{"formula": "Cu2AlInO4", "sg": "R-3m", "case": "on the lattice of Cu2InGaO4", "xc": "HSE06 hybrid DFT", "mean distance to the nearest neighbour [Å]": 1.919, "mean distance from the Al site to its 6 nearest neighbours [Å]": 2.025}
{"formula": "barium gold vanadium selenide (BaAu₂VSe₄)", "sg": "I222, orthorhombic", "case": "↑↓↑↓ spin stacking of (001) planes", "xc": "HSE06 hybrid DFT", "magnetic moment [μB/atom]": 0.0}
{"formula": "barium copper oxide (Ba₂CuO₃)", "sg": "Immm, orthorhombic", "xc": "r2SCAN meta-GGA", "computed band gap [eV]": 0.0}
{"formula": "indium aluminum antimonide (In₂AlSb₃)", "sg": "I4/mmm, tetragonal", "case": "+3% strain applied along the [110] axis", "xc": "OFR2", "density of states within about 0.2 eV of the Fermi level [states/eV per atom]": 0.609}
{"formula": "Rb2CrCl2Br2", "sg": "I4/mmm", "case": "spins alternating (110) planes", "xc": "DFT (PBEsol)", "density of states within about 0.4 eV of the Fermi level [states/eV per atom]": 0.364, "largest spin moment on one atom [μB]": 3.479, "energy relative to the ferromagnetic start [meV per Cr atom]": 269.3}
{"formula": "LaInOSe2", "sg": "Aem2", "xc": "r2SCAN meta-GGA", "volume [Å³/atom]": 23}
{"formula": "C6HF5O", "sg": "Cc", "xc": "DFT-LDA", "remark": "doubtful", "hole mass (harmonic mean over directions) [m_e]": 6.127}
{"formula": "HfBr₂Cl", "sg": "Amm2, orthorhombic", "xc": "HSE06+D3", "computed band gap [eV]": 0.9}
{"formula": "tin dioxide (SnO₂)", "sg": "P2₁/c, monoclinic", "xc": "DFT-LDA", "electron effective mass [m_e]": 0.20, "observed": "SnO2 (P42/mnm): electron mass 0.3 m_e (density-of-states)"}
{"formula": "Ba₃Al₂GeSi", "sg": "C2/c, monoclinic", "xc": "DFT (PBEsol)", "formation energy [eV/atom]": -0.4}
{"formula": "calcium iridium zinc silicide (Ca₂Ir₄ZnSi₃)", "sg": "P4̄m2, tetragonal", "xc": "SevenNet-l3i5 (machine-learned potential)", "bulk modulus [GPa]": 154}
{"formula": "NiNb4", "sg": "C2/m", "xc": "MACE-MPA-0 (machine-learned potential)", "volume [Å³/atom]": 17}
{"formula": "C₅H₉I₄Hg₂NO₂", "sg": "P1, triclinic", "xc": "SevenNet-0+D3(BJ) (machine-learned potential)", "formation energy [eV/atom]": -0.5}
{"formula": "SrHOI", "sg": "C2/m", "xc": "HSE06 hybrid DFT", "computed smallest direct gap [eV]": 4.921}
{"formula": "rhombohedral arsenic telluride", "case": "+2.25% biaxial strain in (0001), no Poisson relaxation", "xc": "HSE12", "computed smallest direct gap [eV]": 0.510, "observed": "unstrained As2Te3 (C2/m): band gap 1.0 eV (298 K)"}
{"formula": "barium lanthanum manganese oxide (BaLaMnO₄)", "sg": "I4mm, tetragonal", "xc": "optB88-vdW", "magnetic moment [μB/atom]": 0.6}
{"formula": "Sn₂H₂Cl₄", "sg": "P2₁/c, monoclinic", "case": "pressurized to 0.5 GPa", "xc": "DFT-LDA", "hole mass (harmonic mean over directions) [m_e]": 1.400}
{"formula": "TiSn2S4Se2", "sg": "P-3m1", "xc": "r²SCAN+D3(BJ)", "hole mass (harmonic mean over directions) [m_e]": 0.467}
{"formula": "GeBiSe₃", "sg": "R3̄, rhombohedral", "xc": "r²SCAN+D3(BJ)", "hole mass (harmonic mean over directions) [m_e]": 0.414}
{"formula": "ytterbium silver phosphide (YbAg₂P₂)", "sg": "P3̄m1, trigonal", "xc": "DFT (PBEsol)", "bulk modulus [GPa]": 89}
{"formula": "Zr-Pd-Ni-In compound Zr₂PdNi₃In₂", "sg": "P4̄m2, tetragonal", "xc": "BLYP", "density of states within about 0.2 eV of the Fermi level [states/eV per atom]": 0.807}
{"formula": "platinum gallium arsenide (Pt₅GaAs)", "sg": "P4/mmm, tetragonal", "xc": "DFT (PBEsol)", "formation energy [eV/atom]": -0.4}
{"formula": "C₁₂H₈N₂O₄", "sg": "P1̄, triclinic", "case": "pressurized to 2 GPa", "xc": "DFT-LDA", "computed band gap [eV]": 1.9}
{"formula": "Ga₂AlAsN₂", "sg": "C222₁, orthorhombic", "xc": "rev-vdW-DF2", "electron effective mass [m_e]": 0.09}